First-principles data

According to LAK on r2SCAN geometries, interstitial H (charge 0; as H on metal; nearest metals Zn at 1.7 Å, Ga at 2.1 Å, Ga at 2.6 Å, In at 2.9 Å and In at 3.3 Å) in amorphous InGaZnO4 (cooled at 3 K/ps) (remark: not checked against measurements; a learned potential made the glass; the structure isn't a minimum in HSE06; this form is never the stable one in HSE06) has a standard deviation of the whole ESR pattern from In, Ga and H hyperfine splittings of 16.1 mT, a standard deviation of the whole ESR pattern from In, Ga and H hyperfine splittings (without the nucleus that adds most) of 7.7 mT and a participation ratio of the spin (as a share of a cell of about 170 atoms) of 0.044.
At the LAK on r2SCAN geometries level, an O vacancy (charge +1; the missing O was bonded to 2 In and 2 Zn; nearest metals In at 1.7 Å, Zn at 2.2 Å, Zn at 2.5 Å, In at 2.6 Å and Zn at 2.9 Å) in In-Zn-O in the amorphous phase (In:Zn at. ratio 1:2) (remark: not checked against measurements; a learned potential made the glass; it may ionize in a larger cell; this form is never the stable one in HSE06) shows a standard deviation of the whole ESR pattern from In, Ga and H hyperfine splittings of 282.0 mT, a standard deviation of the whole ESR pattern from In, Ga and H hyperfine splittings (without the nucleus that adds most) of 7.3 mT and a participation ratio of the spin (as a share of a cell of about 160 atoms) of 0.053.
According to HSE06 on r2SCAN geometries, an O vacancy (charge +1; the missing O was bonded to 1 Ga and 3 Zn; nearest metals Ga at 1.9 Å, Zn at 2.5 Å, Zn at 2.6 Å, Zn at 2.7 Å and Ga at 3.6 Å) in Ga-Zn-O in the amorphous phase (Ga:Zn at. ratio 1:1) (remark: not checked against measurements; a learned potential made the glass; this form is never the stable one in HSE06) has a standard deviation of the whole ESR pattern from In, Ga and H hyperfine splittings of 132.0 mT, a standard deviation of the whole ESR pattern from In, Ga and H hyperfine splittings (without the nucleus that adds most) of 2.9 mT and a participation ratio of the spin (as a share of a cell of about 160 atoms) of 0.022.
According to DFT-r2SCAN, an O vacancy (charge +1; the missing O was bonded to 1 In and 3 Zn; nearest metals Zn at 1.9 Å, Zn at 2.4 Å, In at 2.4 Å, Zn at 2.5 Å and In at 3.3 Å) in In-Zn-O in the amorphous phase (In:Zn at. ratio 2:1) (remark: not checked against measurements; a learned potential made the glass; this form is never the stable one in HSE06) has a standard deviation of the whole ESR pattern from In, Ga and H hyperfine splittings of 397.7 mT, a standard deviation of the whole ESR pattern from In, Ga and H hyperfine splittings (without the nucleus that adds most) of 9.7 mT and a participation ratio of the spin (as a share of a cell of about 170 atoms) of 0.039.
According to DFT-r2SCAN, an O vacancy (charge +1; the missing O was bonded to 3 In and 1 Ga; nearest metals In at 1.9 Å, In at 2.3 Å, In at 2.5 Å, Ga at 2.8 Å and In at 3.8 Å) in amorphous In-Ga-Zn-O (In:Ga:Zn = 3:2:1) (remark: not checked against measurements; a learned potential made the glass; it may ionize in a larger cell; this form is never the stable one in HSE06) has a standard deviation of the whole ESR pattern from In, Ga and H hyperfine splittings of 244.4 mT, a standard deviation of the whole ESR pattern from In, Ga and H hyperfine splittings (without the nucleus that adds most) of 73.6 mT and a participation ratio of the spin (as a share of a cell of about 170 atoms) of 0.068.
According to LAK on r2SCAN geometries, interstitial H (charge 0; as a hydroxyl; nearest metals Ga at 2.1 Å, Ga at 2.4 Å, In at 2.7 Å, Ga at 2.7 Å and Ga at 3.3 Å) in In-Ga-O in the amorphous phase (In:Ga at. ratio 1:5) (remark: not checked against measurements; a learned potential made the glass; this form is never the stable one in HSE06) has a standard deviation of the whole ESR pattern from In, Ga and H hyperfine splittings of 120.7 mT, a standard deviation of the whole ESR pattern from In, Ga and H hyperfine splittings (without the nucleus that adds most) of 9.3 mT and a participation ratio of the spin (as a share of a cell of about 180 atoms) of 0.025.
According to LAK on r2SCAN geometries, an O vacancy (charge +1; the missing O was bonded to 1 In, 1 Ga and 1 Zn; nearest metals Ga at 1.7 Å, Zn at 2.0 Å, In at 2.5 Å, Ga at 3.1 Å and In at 3.4 Å) in amorphous In-Ga-Zn oxide (In:Ga:Zn = 1:3:2) (remark: not checked against measurements; a learned potential made the glass; this form is never the stable one in HSE06) has a standard deviation of the whole ESR pattern from In, Ga and H hyperfine splittings of 61.9 mT, a standard deviation of the whole ESR pattern from In, Ga and H hyperfine splittings (without the nucleus that adds most) of 5.7 mT and a participation ratio of the spin (as a share of a cell of about 170 atoms) of 0.044.
At the HSE06 on r2SCAN geometries level, an O vacancy holding two H (charge +1; as two H on metals; the missing O was bonded to 2 Ga and 1 Zn; nearest metals Ga at 1.7 Å, Zn at 1.8 Å, Ga at 2.9 Å, Zn at 3.5 Å and Zn at 3.5 Å) in amorphous Ga-Zn oxide (Ga:Zn = 1:5) (remark: not checked against measurements; a learned potential made the glass; this form is never the stable one in HSE06) shows a standard deviation of the whole ESR pattern from In, Ga and H hyperfine splittings of 17.0 mT, a standard deviation of the whole ESR pattern from In, Ga and H hyperfine splittings (without the nucleus that adds most) of 1.8 mT and a participation ratio of the spin (as a share of a cell of about 150 atoms) of 0.036.
At the DFT-r2SCAN level, an O vacancy (charge +1; the missing O was bonded to 1 In, 1 Ga and 2 Zn; nearest metals Ga at 1.6 Å, In at 2.1 Å, Zn at 2.2 Å, Zn at 2.9 Å and Zn at 2.9 Å) in amorphous In-Ga-Zn-O (In:Ga:Zn = 5:1:6) (remark: not checked against measurements; a learned potential made the glass; it may ionize in a larger cell; this form is never the stable one in HSE06) shows a standard deviation of the whole ESR pattern from In, Ga and H hyperfine splittings of 139.5 mT, a standard deviation of the whole ESR pattern from In, Ga and H hyperfine splittings (without the nucleus that adds most) of 30.9 mT and a participation ratio of the spin (as a share of a cell of about 160 atoms) of 0.068.
At the LAK on r2SCAN geometries level, an O vacancy (charge +1; the missing O was bonded to 1 In, 2 Ga and 1 Zn; nearest metals Ga at 1.9 Å, Zn at 2.0 Å, In at 2.3 Å, Ga at 2.5 Å and Ga at 3.1 Å) in amorphous In-Ga-Zn-O (In:Ga:Zn = 1:2:1) (remark: not checked against measurements; a learned potential made the glass; this form is never the stable one in HSE06) shows a standard deviation of the whole ESR pattern from In, Ga and H hyperfine splittings of 50.3 mT, a standard deviation of the whole ESR pattern from In, Ga and H hyperfine splittings (without the nucleus that adds most) of 32.5 mT and a participation ratio of the spin (as a share of a cell of about 170 atoms) of 0.066.
At the LAK on r2SCAN geometries level, an O vacancy holding one H (charge 0; as H on metal; the missing O was bonded to 3 In and 1 Ga; nearest metals In at 2.1 Å, In at 2.4 Å, Ga at 2.6 Å, In at 3.0 Å and In at 3.0 Å) in amorphous In-Ga-Zn-O (In:Ga:Zn = 4:1:1) (remark: not checked against measurements; a learned potential made the glass; this form is never the stable one in HSE06) shows a standard deviation of the whole ESR pattern from In, Ga and H hyperfine splittings of 81.6 mT, a standard deviation of the whole ESR pattern from In, Ga and H hyperfine splittings (without the nucleus that adds most) of 30.8 mT and a participation ratio of the spin (as a share of a cell of about 170 atoms) of 0.038.
At the HSE06 on r2SCAN geometries level, an O vacancy (charge +1) in In-Ga-O in the amorphous phase (In:Ga at. ratio 1:2) (remark: not checked against measurements; a learned potential made the glass; such forms are almost never the stable ones; some sites may ionize in a larger cell) shows a standard deviation of the whole ESR pattern from In, Ga and H hyperfine splittings (mean over 25 sites) of 182.3 mT, a standard deviation of the whole ESR pattern from In, Ga and H hyperfine splittings (lowest of 25 sites) of 55.4 mT, a standard deviation of the whole ESR pattern from In, Ga and H hyperfine splittings (highest of 25 sites) of 670.2 mT and a scatter (1σ) of the standard deviation of the whole ESR pattern from In, Ga and H hyperfine splittings (over 25 sites) of 154.1 mT.
At the LAK on r2SCAN geometries level, an O vacancy (charge +1; the missing O was bonded to 3 In and 1 Ga; nearest metals Ga at 1.8 Å, In at 2.3 Å, In at 2.6 Å, In at 2.7 Å and Ga at 3.6 Å) in In-Ga-O in the amorphous phase (In:Ga at. ratio 1:1) (remark: not checked against measurements; a learned potential made the glass; this form is never the stable one in HSE06) shows a standard deviation of the whole ESR pattern from In, Ga and H hyperfine splittings of 99.4 mT, a standard deviation of the whole ESR pattern from In, Ga and H hyperfine splittings (without the nucleus that adds most) of 17.3 mT and a participation ratio of the spin (as a share of a cell of about 180 atoms) of 0.033.
According to HSE06 on r2SCAN geometries, an O vacancy (charge +1; the missing O was bonded to 1 In and 2 Ga; nearest metals Ga at 1.7 Å, Ga at 2.2 Å, In at 2.5 Å, Ga at 3.1 Å and Ga at 3.4 Å) in amorphous In-Ga-Zn oxide (In:Ga:Zn = 1:4:1) (remark: not checked against measurements; a learned potential made the glass; this form is never the stable one in HSE06) has a standard deviation of the whole ESR pattern from In, Ga and H hyperfine splittings of 103.6 mT, a standard deviation of the whole ESR pattern from In, Ga and H hyperfine splittings (without the nucleus that adds most) of 5.8 mT and a participation ratio of the spin (as a share of a cell of about 170 atoms) of 0.025.
At the HSE06 on r2SCAN geometries level, an O vacancy (charge +1; the missing O was bonded to 3 Ga; nearest metals Ga at 1.8 Å, Ga at 1.8 Å, Ga at 2.8 Å, Ga at 3.1 Å and Ga at 3.6 Å) in amorphous-phase Ga₂O₃ (remark: not checked against measurements; a learned potential made the glass; this form is never the stable one in HSE06) shows a standard deviation of the whole ESR pattern from In, Ga and H hyperfine splittings of 81.3 mT, a standard deviation of the whole ESR pattern from In, Ga and H hyperfine splittings (without the nucleus that adds most) of 34.3 mT and a participation ratio of the spin (as a share of a cell of about 180 atoms) of 0.034.
At the HSE06 on r2SCAN geometries level, an O vacancy (charge +1; the missing O was bonded to 3 In; nearest metals In at 1.7 Å, In at 2.2 Å, In at 2.3 Å, Ga at 3.1 Å and Zn at 3.4 Å) in amorphous In-Ga-Zn oxide (In:Ga:Zn = 2:3:1) (remark: not checked against measurements; a learned potential made the glass; this form is never the stable one in HSE06) shows a standard deviation of the whole ESR pattern from In, Ga and H hyperfine splittings of 310.0 mT, a standard deviation of the whole ESR pattern from In, Ga and H hyperfine splittings (without the nucleus that adds most) of 54.7 mT and a participation ratio of the spin (as a share of a cell of about 170 atoms) of 0.041.
According to LAK on r2SCAN geometries, an O vacancy (charge +1; the missing O was bonded to 1 Ga and 3 Zn; nearest metals Ga at 1.8 Å, Zn at 1.9 Å, Zn at 2.1 Å, Zn at 2.6 Å and Zn at 3.3 Å) in amorphous In-Ga-Zn-O (In:Ga:Zn = 1:3:6) (remark: not checked against measurements; a learned potential made the glass; this form is never the stable one in HSE06) has a standard deviation of the whole ESR pattern from In, Ga and H hyperfine splittings of 22.4 mT, a standard deviation of the whole ESR pattern from In, Ga and H hyperfine splittings (without the nucleus that adds most) of 1.8 mT and a participation ratio of the spin (as a share of a cell of about 150 atoms) of 0.076.
According to DFT-r2SCAN, an O vacancy (charge +1; the missing O was bonded to 1 In and 3 Zn; nearest metals In at 1.8 Å, Zn at 1.9 Å, Zn at 2.2 Å, Zn at 2.6 Å and Zn at 3.3 Å) in In-Zn-O in the amorphous phase (In:Zn at. ratio 1:1) (remark: not checked against measurements; a learned potential made the glass; it may ionize in a larger cell; this form is never the stable one in HSE06) has a standard deviation of the whole ESR pattern from In, Ga and H hyperfine splittings of 364.7 mT, a standard deviation of the whole ESR pattern from In, Ga and H hyperfine splittings (without the nucleus that adds most) of 18.9 mT and a participation ratio of the spin (as a share of a cell of about 160 atoms) of 0.058.
At the DFT-r2SCAN level, an O vacancy holding one H (charge 0; as H on metal; the missing O was bonded to 2 In and 1 Ga; nearest metals Ga at 1.9 Å, In at 2.2 Å, In at 2.3 Å, In at 3.4 Å and In at 3.5 Å) in In-Ga-O in the amorphous phase (In:Ga at. ratio 2:1) (remark: not checked against measurements; a learned potential made the glass; this form is never the stable one in HSE06) shows a standard deviation of the whole ESR pattern from In, Ga and H hyperfine splittings of 552.2 mT, a standard deviation of the whole ESR pattern from In, Ga and H hyperfine splittings (without the nucleus that adds most) of 14.5 mT and a participation ratio of the spin (as a share of a cell of about 180 atoms) of 0.026.
According to HSE06 on r2SCAN geometries, an O vacancy (charge +1; the missing O was bonded to 4 In; nearest metals In at 2.1 Å, In at 2.2 Å, In at 2.6 Å, In at 2.6 Å and In at 3.7 Å) in amorphous In-Ga-Zn-O (In:Ga:Zn = 3:1:1) (remark: not checked against measurements; a learned potential made the glass; the structure isn't a minimum in HSE06; it may ionize in a larger cell; this form is never the stable one in HSE06) has a standard deviation of the whole ESR pattern from In, Ga and H hyperfine splittings of 281.5 mT, a standard deviation of the whole ESR pattern from In, Ga and H hyperfine splittings (without the nucleus that adds most) of 91.3 mT and a participation ratio of the spin (as a share of a cell of about 170 atoms) of 0.061.
According to DFT-r2SCAN, an O vacancy (charge +1; the missing O was bonded to 4 In; nearest metals In at 2.2 Å, In at 2.3 Å, In at 2.4 Å, In at 2.5 Å and In at 3.2 Å) in amorphous In-Ga-Zn-O (In:Ga:Zn = 4:2:3) (remark: not checked against measurements; a learned potential made the glass; it may ionize in a larger cell; this form is never the stable one in HSE06) has a standard deviation of the whole ESR pattern from In, Ga and H hyperfine splittings of 157.5 mT, a standard deviation of the whole ESR pattern from In, Ga and H hyperfine splittings (without the nucleus that adds most) of 91.9 mT and a participation ratio of the spin (as a share of a cell of about 170 atoms) of 0.183.
At the LAK on r2SCAN geometries level, an O vacancy holding two H (charge +1; as unbonded H and H on metal; the missing O was bonded to 3 Ga; nearest metals Ga at 1.7 Å, Ga at 2.1 Å, Ga at 2.5 Å, Ga at 3.0 Å and Ga at 3.4 Å) in Ga-Zn-O in the amorphous phase (Ga:Zn at. ratio 5:1) (remark: not checked against measurements; a learned potential made the glass; this form is never the stable one in HSE06) shows a standard deviation of the whole ESR pattern from In, Ga and H hyperfine splittings of 23.4 mT, a standard deviation of the whole ESR pattern from In, Ga and H hyperfine splittings (without the nucleus that adds most) of 4.9 mT and a participation ratio of the spin (as a share of a cell of about 170 atoms) of 0.018.
At the DFT-r2SCAN level, an O vacancy (charge +1; the missing O was bonded to 1 Ga and 3 Zn; nearest metals Ga at 1.7 Å, Zn at 1.7 Å, Zn at 2.2 Å, Zn at 2.6 Å and Zn at 2.9 Å) in amorphous In-Ga-Zn oxide (In:Ga:Zn = 1:1:4) (remark: not checked against measurements; a learned potential made the glass; this form is never the stable one in HSE06) shows a standard deviation of the whole ESR pattern from In, Ga and H hyperfine splittings of 93.2 mT, a standard deviation of the whole ESR pattern from In, Ga and H hyperfine splittings (without the nucleus that adds most) of 5.1 mT and a participation ratio of the spin (as a share of a cell of about 160 atoms) of 0.042.
According to HSE06 on r2SCAN geometries, an O vacancy (charge +1; the missing O was bonded to 2 Ga and 2 Zn; nearest metals Ga at 2.2 Å, Ga at 2.3 Å, Zn at 2.4 Å, Zn at 2.6 Å and Ga at 3.5 Å) in Ga-Zn-O in the amorphous phase (Ga:Zn at. ratio 2:1) (remark: not checked against measurements; a learned potential made the glass; this form is never the stable one in HSE06) has a standard deviation of the whole ESR pattern from In, Ga and H hyperfine splittings of 89.2 mT, a standard deviation of the whole ESR pattern from In, Ga and H hyperfine splittings (without the nucleus that adds most) of 2.3 mT and a participation ratio of the spin (as a share of a cell of about 170 atoms) of 0.029.
At the LAK on r2SCAN geometries level, an O vacancy (charge +1; the missing O was bonded to 2 In and 2 Zn; nearest metals Zn at 2.0 Å, In at 2.1 Å, In at 2.4 Å, Zn at 2.8 Å and In at 3.4 Å) in amorphous In-Ga-Zn-O (In:Ga:Zn = 2:1:3) (remark: not checked against measurements; a learned potential made the glass; it may ionize in a larger cell; this form is never the stable one in HSE06) shows a standard deviation of the whole ESR pattern from In, Ga and H hyperfine splittings of 420.5 mT, a standard deviation of the whole ESR pattern from In, Ga and H hyperfine splittings (without the nucleus that adds most) of 21.4 mT and a participation ratio of the spin (as a share of a cell of about 160 atoms) of 0.047.